crystal, space group, system, functional, remark, result
Ga2O3 with an amorphous structure, -, "O atom (neighbours Ga at 1.84 Å (which has 4 O), Ga at 1.91 Å (4 O), Ga at 2.01 Å (3 O); 2.95 Å from the defect) at an O vacancy (charge 0; the missing O was bonded to 3 Ga; nearest metals Ga at 1.4 Å, Ga at 1.5 Å, Ga at 2.3 Å, Ga at 3.3 Å and Ga at 3.3 Å), broadening = 1 eV, energy calibrated to expt. ZnO peak", r²SCAN with half a core hole, such values missed their lab check; a learned potential made the glass, "oxygen K-edge photoabsorption onset (defined by σ reaching 0.25 Mb) 532.83 eV; intensity-weighted mean energy of the O K-edge absorption (528–548 eV) 538.85 eV; X-ray absorption peak energy E_p (O K edge, 1st of 3 peaks) 536.0 eV; position of the 2nd of 3 oxygen K-edge absorption peaks 538.1 eV; energy of the 3rd of 3 peaks in the O K-edge XAS spectrum 540.4 eV"
α-quartz SiO2, P3221, "S on O's site next to interstitial O, charge +1, spin 1/2, about C1 symmetry, nucleus: Si with 3 O at 1.57 to 1.59 Å and 1 S at 2.17 Å, 2.17 Å from the atom with the most spin", DD-PBE0 on HSE06 geometries, the isotropic part lacks core polarization, Fermi-contact hyperfine coupling a for silicon-29 18.8 MHz; ²⁹Si anisotropic hyperfine parameter b (with A∥ = a + 2b) 0.55 MHz